Calculations on the reaction Al* + 3 F* + Sn(acac)2(g) → Al vacancy + AlF2(acac)(g) + SnF(acac)(g) at a top Al atom (originally bonded to 3 O and 3 F) on fluorine-passivated α-Al2O3(0001) with 15.3 fluorine atoms per nm² (1.37 nm² cell) with HSE06-D3(BJ)//r2SCAN+rVV10 (remark: r2SCAN+rVV10 missed its lab check on which materials etch) yield a total reaction energy per atom removed of 3.18 eV. Calculations on the etch reaction LaCl3(s) + 2 PMe3(g) → LaCl3(PMe3)2(g) of solid LaCl3 (P63/m) with ωB97M-V//r2SCAN+rVV10 (remark: only r2SCAN+rVV10 has a lab check's verdict) yield a total reaction energy per atom removed of 1.57 eV. With rev-vdW-DF2//r2SCAN+rVV10, we obtain for the reaction Ga* + 3 F* + HCl(g) → Ga vacancy + GaF2Cl(g) + HF(g) at a top Ga atom (originally bonded to 5 F) on (01-12) GaF3 at the fivefold site (2.01 nm² cell) (remark: r2SCAN+rVV10 missed its lab check on which materials etch) a total reaction energy per atom removed of 3.33 eV. Calculations on the reaction Al* + 3 F* + 2 Sn(acac)2(g) → Al vacancy + AlF(acac)2(g) + 2 SnF(acac)(g) at a top Al atom (originally bonded to 5 F) on five-coordinate site of α-AlF3(01-12) (1.92 nm² cell) with rev-vdW-DF2//r2SCAN+rVV10 (remark: r2SCAN+rVV10 missed its lab check on which materials etch) yield a total reaction energy per atom removed of 3.37 eV. Calculations on the reaction Hf* + 4 Cl* + DME(g) → Hf vacancy + HfCl4(DME)(g) (DME = 1,2-dimethoxyethane) at a top Hf atom (originally bonded to 4 O and 3 Cl) on chlorinated monoclinic HfO2(-111), with 9.2 Cl per nm² (1.31 nm² cell) with HSE06-D3(BJ)//r2SCAN+rVV10 (remark: not checked against measurements; includes the strain of a crowded layer; may include a rearrangement of the surface) yield a total reaction energy per atom removed of 0.65 eV. Calculations on the reaction La* + 3 F* + 2 pyridine(g) → La vacancy + LaF3(py)2(g) (py = pyridine) at a top La atom (originally bonded to 9 F) on LaF3(0001) (1.33 nm² cell) with r2SCAN+rVV10 (remark: not checked against measurements) yield a total reaction energy per atom removed of 4.34 eV. With rev-vdW-DF2//r2SCAN+rVV10, we obtain for the reaction Zn* + 2 F* + 2 Ga(NMe2)3(g) → Zn vacancy + Zn(NMe2)2(g) + 2 GaF(NMe2)2(g) at a top Zn atom (originally bonded to 4 F and 1 O) on fluorinated wurtzite ZnO(10-10) with 11.9 F/nm² (1.34 nm² cell) (remark: r2SCAN+rVV10 missed its lab check on which materials etch; the last uptake includes an O atom's return to its site; the surface is metastable, as it has a lower form) a total reaction energy per atom removed of 1.97 eV. Calculations on the reaction Ga* + 3 F* + 2 Hacnac(g) → Ga vacancy + GaF(acnac)2(g) + 2 HF(g) (acnac = 4-iminopent-2-en-2-olate) at a top Ga atom (originally bonded to 3 F and 2 O) on F-terminated β-Ga2O3(010) (11.6 F/nm²) (1.37 nm² cell) with RPBE//r2SCAN+rVV10 (remark: r2SCAN+rVV10 missed its lab check on which materials etch; the surface is metastable, as it has a lower form) yield a total reaction energy per atom removed of 1.70 eV. With rev-vdW-DF2//r2SCAN+rVV10, we obtain for the etch reaction ZnF2(s) + 2 CH4(g) → Zn(CH3)2(g) + 2 HF(g) of solid ZnF2 (P42/mnm) (remark: only r2SCAN+rVV10 has a lab check's verdict) a total reaction energy per atom removed of 3.85 eV. With ωB97M-V//r2SCAN+rVV10, we obtain for the etch reaction ZrF4(s) + 3 H(Me2amd)(g) → ZrF(Me2amd)3(g) + 3 HF(g) (Me2amd = N,N'-dimethylacetamidinate) of solid ZrF4 (C2/c) (remark: only r2SCAN+rVV10 has a lab check's verdict) a total reaction energy per atom removed of 3.92 eV. With ωB97M-V//r2SCAN+rVV10, we obtain for the etch reaction ZrF4(s) + 2 C2H6(g) → ZrF2(C2H5)2(g) + 2 HF(g) of solid ZrF4 (C2/c) (remark: only r2SCAN+rVV10 has a lab check's verdict) a total reaction energy per atom removed of 7.55 eV. Calculations on the reaction Hf* + 4 F* + Hhfac(g) → Hf vacancy + HfF3(hfac)(g) + HF(g) at a top Hf atom (originally bonded to 6 F) on amorphous HfF4 (1.39 nm² cell) with rev-vdW-DF2//r2SCAN+rVV10 (remark: r2SCAN+rVV10 missed its lab check on which materials etch; one site of one small amorphous model) yield a total reaction energy per atom removed of 2.21 eV. Calculations on the reaction In* + 3 F* + Hhfac(g) → In vacancy + InF2(hfac)(g) + HF(g) at a top In atom (originally bonded to 3 O and 3 F) on fluorinated bixbyite In2O3(111), with 3.4 F per nm² (1.78 nm² cell) with HSE06-D3(BJ)//r2SCAN+rVV10 (remark: r2SCAN+rVV10 missed its lab check on which materials etch) yield a total reaction energy per atom removed of 5.38 eV. With rev-vdW-DF2//r2SCAN+rVV10, we obtain for the etch reaction MgO(s) + 2 H(Me2amd)(g) → Mg(Me2amd)2(g) + H2O(g) (Me2amd = N,N'-dimethylacetamidinate) of solid MgO (Fm-3m) (remark: only r2SCAN+rVV10 has a lab check's verdict) a total reaction energy per atom removed of 1.85 eV. Calculations on the etch reaction ScF3(s) + 3 H(Me2amd)(g) → Sc(Me2amd)3(g) + 3 HF(g) (Me2amd = N,N'-dimethylacetamidinate) of solid ScF3 (Pm-3m) with RPBE//r2SCAN+rVV10 (remark: only r2SCAN+rVV10 has a lab check's verdict) yield a total reaction energy per atom removed of 4.31 eV.